Calculated properties

Formula	Symmetry	Method	Static dielectric constant
hexagonal lanthanum bromide	-	r2SCAN+rVV10	9.3
cubic Ca6ZrO8	Fm-3m	r²SCAN	12.8
trigonal CaPbHgF6	P3m1	r²SCAN	13.5
tetragonal cuprous aluminum tetrachloride	I-4	r²SCAN	4.3
Ga5GeP3S	C2221	r²SCAN	12.8
orthorhombic ordered Sr0.5Ca0.5ZrO3	Pmn21	r²SCAN	34.6
triclinic CaTaVO6	P1	r2SCAN+rVV10	19.4
rhombohedral Cs3ScGe3Cl12	R3m	r2SCAN+rVV10	11.8